DFT results

We ran transition-state theory on ωB97M(2)//PBE0-D3(BJ) on the gas-phase reaction TiBr4 + H2 → TiHBr3 + HBr (remark: not checked against measurements) and found that its log10 of the pseudo-first-order rate constant in s⁻¹ at 100 Pa of co-reactant and 200 °C is -15.7, its log10 of the pseudo-first-order rate constant in s⁻¹ at 100 Pa of co-reactant and 300 °C is -12.1 and its log10 of the pseudo-first-order rate constant in s⁻¹ at 100 Pa of co-reactant and 400 °C is -9.5.
When the gas-phase reaction P(NMe2)3 + HF → PF(NMe2)2 + HNMe2 is calculated with transition-state theory on CCSD(T)//PBE0-D3(BJ) (remark: not checked against measurements; the barrier from the reactants' complex may be much higher), the log10 of the pseudo-first-order rate constant in s⁻¹ at 100 Pa of co-reactant and 200 °C is -5.6, the log10 of the pseudo-first-order rate constant in s⁻¹ at 100 Pa of co-reactant and 300 °C is -4.2 and the log10 of the pseudo-first-order rate constant in s⁻¹ at 100 Pa of co-reactant and 400 °C is -3.2.
We ran transition-state theory on ωB97M(2)//PBE0-D3(BJ) on the gas-phase reaction SiH3Cl + H2O → SiH3(OH) + HCl (remark: not checked against measurements; the barrier from the reactants' complex may be much higher) and found that its log10 of the pseudo-first-order rate constant in s⁻¹ at 100 Pa of co-reactant and 200 °C is -6.8, its log10 of the pseudo-first-order rate constant in s⁻¹ at 100 Pa of co-reactant and 300 °C is -5.0 and its log10 of the pseudo-first-order rate constant in s⁻¹ at 100 Pa of co-reactant and 400 °C is -3.8.
We ran transition-state theory on r²SCAN-D4//PBE0-D3(BJ) on the gas-phase reaction Y(EtCp)3 + NH3 → Y(EtCp)2(NH2) + EtCpH (remark: not checked against measurements; the saddle lies below the separated products; the barrier from the reactants' complex may be much higher) and found that its log10 of the pseudo-first-order rate constant in s⁻¹ at 100 Pa of co-reactant and 200 °C is -2.6, its log10 of the pseudo-first-order rate constant in s⁻¹ at 100 Pa of co-reactant and 300 °C is -1.7 and its log10 of the pseudo-first-order rate constant in s⁻¹ at 100 Pa of co-reactant and 400 °C is -1.2.
We ran transition-state theory on ωB97M(2)//PBE0-D3(BJ) on the gas-phase reaction Sc(OtBu)3 + H2O → Sc(OH)(OtBu)2 + tBuOH (remark: not checked against measurements; the saddle lies below the separated products; the reactants first form a complex; the barrier from the reactants' complex may be much higher) and found that its log10 of the pseudo-first-order rate constant in s⁻¹ at 100 Pa of co-reactant and 200 °C is 6.7 and its log10 of the pseudo-first-order rate constant in s⁻¹ at 100 Pa of co-reactant and 400 °C is 6.2.
When the gas-phase reaction As(NEt2)3 + NH3 → As(NH2)(NEt2)2 + HNEt2 is calculated with transition-state theory on PBE0-D3(BJ) (remark: not checked against measurements; the barrier from the reactants' complex may be much higher), the log10 of the pseudo-first-order rate constant in s⁻¹ at 100 Pa of co-reactant and 200 °C is -12.4, the log10 of the pseudo-first-order rate constant in s⁻¹ at 100 Pa of co-reactant and 300 °C is -9.9 and the log10 of the pseudo-first-order rate constant in s⁻¹ at 100 Pa of co-reactant and 400 °C is -8.1.
We ran transition-state theory on CCSD(T)//PBE0-D3(BJ) on the gas-phase reaction TiBr4 + HF → TiFBr3 + HBr (remark: not checked against measurements; the barrier from the reactants' complex may be much higher) and found that its log10 of the pseudo-first-order rate constant in s⁻¹ at 100 Pa of co-reactant and 200 °C is -1.4, its log10 of the pseudo-first-order rate constant in s⁻¹ at 100 Pa of co-reactant and 300 °C is -0.5 and its log10 of the pseudo-first-order rate constant in s⁻¹ at 100 Pa of co-reactant and 400 °C is 0.1.
When the gas-phase reaction Zn(OiPr)2 + H2S → Zn(OiPr)(SH) + iPrOH is calculated with transition-state theory on r²SCAN-D4//PBE0-D3(BJ) (remark: not checked against measurements; the reactants first form a complex; the barrier from the reactants' complex may be much higher), the log10 of the pseudo-first-order rate constant in s⁻¹ at 100 Pa of co-reactant and 200 °C is 4.7, the log10 of the pseudo-first-order rate constant in s⁻¹ at 100 Pa of co-reactant and 300 °C is 4.2 and the log10 of the pseudo-first-order rate constant in s⁻¹ at 100 Pa of co-reactant and 400 °C is 3.9.
We ran transition-state theory on PBE0-D3(BJ) on the gas-phase reaction HfCl4 + H2O → HfCl3(OH) + HCl (remark: not checked against measurements; the saddle lies below the separated products; the barrier from the reactants' complex may be much higher) and found that its log10 of the pseudo-first-order rate constant in s⁻¹ at 100 Pa of co-reactant and 200 °C is 1.8, its log10 of the pseudo-first-order rate constant in s⁻¹ at 100 Pa of co-reactant and 300 °C is 2.1 and its log10 of the pseudo-first-order rate constant in s⁻¹ at 100 Pa of co-reactant and 400 °C is 2.4.
We ran transition-state theory on ωB97M-V//PBE0-D3(BJ) on the gas-phase reaction SiMe2Cl2 + H2O → SiMe2Cl(OH) + HCl (remark: not checked against measurements; the barrier from the reactants' complex may be much higher) and found that its log10 of the pseudo-first-order rate constant in s⁻¹ at 100 Pa of co-reactant and 200 °C is -4.7, its log10 of the pseudo-first-order rate constant in s⁻¹ at 100 Pa of co-reactant and 300 °C is -3.5 and its log10 of the pseudo-first-order rate constant in s⁻¹ at 100 Pa of co-reactant and 400 °C is -2.6.
We ran transition-state theory on PBE0-D3(BJ) on the gas-phase reaction ZrBr4 + NH3 → ZrBr3(NH2) + HBr (remark: not checked against measurements; the saddle lies below the separated products; the barrier from the reactants' complex may be much higher) and found that its log10 of the pseudo-first-order rate constant in s⁻¹ at 100 Pa of co-reactant and 200 °C is -4.5, its log10 of the pseudo-first-order rate constant in s⁻¹ at 100 Pa of co-reactant and 300 °C is -3.1 and its log10 of the pseudo-first-order rate constant in s⁻¹ at 100 Pa of co-reactant and 400 °C is -2.1.
When the gas-phase reaction VO(OiPr)3 + H2O → VO(OH)(OiPr)2 + iPrOH is calculated with transition-state theory on r²SCAN-D4//PBE0-D3(BJ) (remark: not checked against measurements; the barrier from the reactants' complex may be much higher), the log10 of the pseudo-first-order rate constant in s⁻¹ at 100 Pa of co-reactant and 200 °C is -1.3, the log10 of the pseudo-first-order rate constant in s⁻¹ at 100 Pa of co-reactant and 300 °C is -0.6 and the log10 of the pseudo-first-order rate constant in s⁻¹ at 100 Pa of co-reactant and 400 °C is -0.1.
We ran transition-state theory on r²SCAN-D4//PBE0-D3(BJ) on the gas-phase reaction NbCl5 + SiH4 → NbHCl4 + SiH3Cl (remark: not checked against measurements) and found that its log10 of the pseudo-first-order rate constant in s⁻¹ at 100 Pa of co-reactant and 200 °C is -5.1, its log10 of the pseudo-first-order rate constant in s⁻¹ at 100 Pa of co-reactant and 300 °C is -3.7 and its log10 of the pseudo-first-order rate constant in s⁻¹ at 100 Pa of co-reactant and 400 °C is -2.7.
When the gas-phase reaction MoO2Cl2 + H2 → MoO2HCl + HCl is calculated with transition-state theory on ωB97M(2)//PBE0-D3(BJ) (remark: not checked against measurements), the log10 of the pseudo-first-order rate constant in s⁻¹ at 100 Pa of co-reactant and 200 °C is -12.2, the log10 of the pseudo-first-order rate constant in s⁻¹ at 100 Pa of co-reactant and 300 °C is -9.3 and the log10 of the pseudo-first-order rate constant in s⁻¹ at 100 Pa of co-reactant and 400 °C is -7.3.
We ran transition-state theory on ωB97M(2)//PBE0-D3(BJ) on the gas-phase reaction Zr(OEt)4 + H2S → Zr(OEt)3(SH) + EtOH (remark: not checked against measurements; the saddle lies below the separated products; the barrier from the reactants' complex may be much higher) and found that its log10 of the pseudo-first-order rate constant in s⁻¹ at 100 Pa of co-reactant and 200 °C is 0.4, its log10 of the pseudo-first-order rate constant in s⁻¹ at 100 Pa of co-reactant and 300 °C is 0.7 and its log10 of the pseudo-first-order rate constant in s⁻¹ at 100 Pa of co-reactant and 400 °C is 1.0.
When the gas-phase reaction AsI3 + NH3 → AsI2(NH2) + HI is calculated with transition-state theory on PBE0-D3(BJ) (remark: not checked against measurements; the saddle lies below the separated products; the barrier from the reactants' complex may be much higher), the log10 of the pseudo-first-order rate constant in s⁻¹ at 100 Pa of co-reactant and 200 °C is -2.7, the log10 of the pseudo-first-order rate constant in s⁻¹ at 100 Pa of co-reactant and 300 °C is -1.7 and the log10 of the pseudo-first-order rate constant in s⁻¹ at 100 Pa of co-reactant and 400 °C is -1.0.
We ran transition-state theory on r²SCAN-D4//ωB97M-V on the gas-phase reaction GaBr3 + H2O → GaBr2(OH) + HBr (remark: not checked against measurements; the saddle lies below the separated products; the barrier from the reactants' complex may be much higher) and found that its log10 of the pseudo-first-order rate constant in s⁻¹ at 100 Pa of co-reactant and 200 °C is -0.1, its log10 of the pseudo-first-order rate constant in s⁻¹ at 100 Pa of co-reactant and 300 °C is 0.5 and its log10 of the pseudo-first-order rate constant in s⁻¹ at 100 Pa of co-reactant and 400 °C is 0.9.
When the gas-phase reaction Mo(thd)3 + H2 → MoH(thd)2 + Hthd (thd: 2,2,6,6-tetramethyl-3,5-heptanedionato) is calculated with transition-state theory on r²SCAN-D4//PBE0-D3(BJ) (remark: not checked against measurements; the saddle lies below the separated products; oxidative addition wasn't searched), the log10 of the pseudo-first-order rate constant in s⁻¹ at 100 Pa of co-reactant and 200 °C is -11.6, the log10 of the pseudo-first-order rate constant in s⁻¹ at 100 Pa of co-reactant and 300 °C is -8.2 and the log10 of the pseudo-first-order rate constant in s⁻¹ at 100 Pa of co-reactant and 400 °C is -6.4.
When the gas-phase reaction MoI4 + NH3 → MoI3(NH2) + HI is calculated with transition-state theory on ωB97M-V//PBE0-D3(BJ) (remark: not checked against measurements; the barrier from the reactants' complex may be much higher), the log10 of the pseudo-first-order rate constant in s⁻¹ at 100 Pa of co-reactant and 200 °C is -4.9, the log10 of the pseudo-first-order rate constant in s⁻¹ at 100 Pa of co-reactant and 300 °C is -3.4 and the log10 of the pseudo-first-order rate constant in s⁻¹ at 100 Pa of co-reactant and 400 °C is -2.4.
We ran transition-state theory on r²SCAN-D4//PBE0-D3(BJ) on the gas-phase reaction Mg(NMe2)2 + NH3 → Mg(NH2)(NMe2) + HNMe2 (remark: not checked against measurements; the saddle lies below the separated products; the reactants first form a complex; the barrier from the reactants' complex may be much higher; at the collision or kT/h limit) and found that its log10 of the pseudo-first-order rate constant in s⁻¹ at 100 Pa of co-reactant and 400 °C is 6.9.
We ran transition-state theory on ωB97M(2)//PBE0-D3(BJ) on the gas-phase reaction SiH2(NEt2)2 + H2O → SiH(NEt2)2(OH) + H2 (remark: not checked against measurements; the barrier from the reactants' complex may be much higher) and found that its log10 of the pseudo-first-order rate constant in s⁻¹ at 100 Pa of co-reactant and 200 °C is -12.1, its log10 of the pseudo-first-order rate constant in s⁻¹ at 100 Pa of co-reactant and 300 °C is -9.7 and its log10 of the pseudo-first-order rate constant in s⁻¹ at 100 Pa of co-reactant and 400 °C is -8.0.
When the gas-phase reaction Cr(acac)3 + H2O → Cr(OH)(acac)2 + Hacac (acac: acetylacetonato) is calculated with transition-state theory on r²SCAN-D4//PBE0-D3(BJ) (remark: not checked against measurements; the saddle lies below the separated products; the barrier from the reactants' complex may be much higher), the log10 of the pseudo-first-order rate constant in s⁻¹ at 100 Pa of co-reactant and 200 °C is -7.2, the log10 of the pseudo-first-order rate constant in s⁻¹ at 100 Pa of co-reactant and 300 °C is -5.4 and the log10 of the pseudo-first-order rate constant in s⁻¹ at 100 Pa of co-reactant and 400 °C is -4.1.
We ran transition-state theory on r²SCAN-D4//PBE0-D3(BJ) on the gas-phase reaction B(OiPr)3 + NH3 → B(NH2)(OiPr)2 + iPrOH (remark: not checked against measurements; the barrier from the reactants' complex may be much higher) and found that its log10 of the pseudo-first-order rate constant in s⁻¹ at 100 Pa of co-reactant and 200 °C is -9.1, its log10 of the pseudo-first-order rate constant in s⁻¹ at 100 Pa of co-reactant and 300 °C is -7.2 and its log10 of the pseudo-first-order rate constant in s⁻¹ at 100 Pa of co-reactant and 400 °C is -5.8.
We ran transition-state theory on CCSD(T)//PBE0-D3(BJ) on the gas-phase reaction Ir(Me-amd)(cod) + NH3 → Ir(NH2)(cod) + HMe-amd (Me-amd: N,N'-dimethylacetamidinato, cod: 1,5-cyclooctadiene) (remark: not checked against measurements; the saddle lies below the separated products; a species has a lower, rearranged form; the reactants first form a complex; the barrier from the reactants' complex may be much higher) and found that its log10 of the pseudo-first-order rate constant in s⁻¹ at 100 Pa of co-reactant and 200 °C is -8.6, its log10 of the pseudo-first-order rate constant in s⁻¹ at 100 Pa of co-reactant and 300 °C is -5.5 and its log10 of the pseudo-first-order rate constant in s⁻¹ at 100 Pa of co-reactant and 400 °C is -3.2.